DFT results

* indium(III) phosphide (R-3m): PET-MAD-S 1.6 (machine-learned potential) energy of formation -0.3 eV/atom; vs experiment: InP (F-43m): formation enthalpy -88.7 kJ/mol (298 K)
* L12 TaCo3 (Pm-3m): BLYP density of states within about 0.2 eV of the Fermi level 1.027 states/eV per atom, mean Fermi velocity 2.470 10⁵ m/s
* ordered W0.5Mo0.5N (Pmm2), (010) in-plane biaxial strain of -1%: PBE+SOC density of states within about 0.2 eV of the Fermi level 0.500 states/eV per atom, mean Fermi velocity 5.587 10⁵ m/s
* L12 NbRu3, at 5 GPa: DFT-PBEsol density of states within about 0.2 eV of the Fermi level 1.063 states/eV per atom, mean Fermi velocity 5.084 10⁵ m/s